vdW-DF-C09 run on MnP-type NiGe, (001) in-plane biaxial strain of +2% finished: density of states within about 0.2 eV of the Fermi level = 0.297 states/eV per atom, energy relative to the unstrained cell = 7.534 meV/atom, mean in-plane stress, positive in tension = 4.534 GPa
DFT (PBE) run on InGaAlAs3 [Imm2], -1.5% biaxial strain in the (100) plane finished: volume = 25.0 Å³/atom
PBE+U run on inverse spinel Co2SnO4 [Imma] finished: net moment = 0.00 μB/atom
DFT (PBE) run on Mg4Ge2SnSiN8 [P1, no. 1], +1.5% [001]/[100] shear strain finished: calculated band gap = 2.42 eV
DFT (PBE) run on ordered Ga0.75Al0.25N [P3m1, no. 156], +1% uniaxial deformation along [0001] finished: static permittivity = 10.3
PET-MAD-S 1.6+D3(BJ) (machine-learned potential) run on WMoS2Se2 [Cm, no. 8], +1.6% strain along the [010] axis, no transverse cell relaxation finished: energy relative to the unstrained cell = 3.000 meV/atom, uniaxial stress, positive in tension = 3.162 GPa
DFT (PBE) run on MnCrGa2 [Fm-3m] finished: net moment = 1.11 μB/atom
DFT (PBEsol) run on ordered GaTe0.5Se0.5, nanosheet, strained +3% along both in-plane axes (remark: doubtful) finished: electron affinity = 4.58 eV